Simulation summary

We ran r2SCAN meta-GGA on trigonal SrPdTeO₆ (space group P312) and found that its strongest infrared line is 501 cm-1, its strongest infrared line's intensity is 2909 km/mol, its total infrared intensity is 4924 km/mol and its highest polar longitudinal frequency is 690 cm-1.